Crystal & Space group & Functional & Total magnetic moment per atom [μ_B/atom] \\
\hline
MgRh3 & I4/mmm & r2SCAN & 0.00 \\